Calculated properties

crystal; symmetry; system; functional; remark; electron affinity (EA) [eV]
trigonal Al2GaN2P; P3m1, no. 156; (11-20) face, 10.0 Å thick film; BEEF-vdW; -; 4.41
monoclinic AlIn2P3; Cm, no. 8; (010) face, 6.1 Å thick film; HSE; -; 4.65
orthorhombic TlK2Br3; Immm, no. 71; (010) face, 9.8 Å thick film; r²SCAN; -; 1.63
ZnNaCsS2; -; (001)-oriented film, ~8 Å thick, indexed on the ordered crystal's axes; BLYP; -; 1.59
In3Al2P3Sb2; R3m; (11-20) surface, 8.4 Å film; HSE; -; 3.76
double perovskite NiMnIn2O6; -; (010) face, 8.0 Å thick film; r2SCAN+rVV10; -; 5.05
CoTeMoO6; -; neutral O vacancy (1-fold site) in a sheet, supercell size: 36 atoms; GGA-PBEsol; "not the ground state; doubtful"; 4.88
ordered Ba0.8Ca0.2Te; -; (11-20)-oriented film, ≈10-Å-thick layer, film plane {110} in the underlying cubic frame; HISS; -; 2.25
tetragonal MoHfO4; I4_1/amd, no. 141; (110) face, 5.3 Å thick film; GGA-PBEsol; -; 3.25
rhombohedral Bi2Se3 (bismuth selenide); R-3c, no. 167; (0001) face, 13.0 Å thick film; MS-PBEl; -; 3.78
monoclinic ZnCdMgTe3; Cm, no. 8; (010) face, 8.9 Å thick film; GGA-PBEsol; -; 3.54
monoclinic ordered BiSbS0.5Te2.5; Cm, no. 8; two-dimensional (2D) nanosheet, 1 layer thick; LDA; -; 4.60
Mg2Ga2S2Se3; P-3m1; sheet, 2 layers; r2SCAN+D3(BJ); -; 3.84
orthorhombic SnLa2Se5; Pbam, no. 55; (100) face, 8.1 Å thick film; LDA; -; 5.60
orthorhombic lanthanum vanadite; -; (100) face, 11.0 Å thick film; HSE; "not the ground state; doubtful"; 2.20
Ga4BNP4; Cm; (010) surface, 7.2 Å film; HSE03; -; 3.92
SrLaAgSe3; P21/m; (010) surface, 8.5 Å film; GGA-PBEsol; -; 3.33
hexagonal BiZnFr; P-6m2, no. 187; (11-20) face, 7.0 Å thick film; HSE; -; 2.61
tetragonal MnCs2F2Cl4; I4/mmm, no. 139; (100) face, 10.3 Å thick film; HISS; -; 5.93
tetragonal AgCs2Cl7; I4/mmm, no. 139; (010) face, 3.8 Å thick film; GGA-PBEsol; -; 5.85
Si7C; I-42m; (100) surface, 12.9 Å film; r²SCAN; -; 4.74
monoclinic CuAlTe2 (copper aluminum ditelluride); Pm, no. 6; two-dimensional (2D) nanosheet, 3 layers thick; TASK; -; 2.54
rhombohedral NaF3; R-3m, no. 166; (11-20) face, 3.7 Å thick film; HLE17; -; 7.95
orthorhombic Mg2GeO4 (magnesium orthogermanate); Pbam, no. 55; (110) face, 8.9 Å thick film; r²SCAN; -; 3.08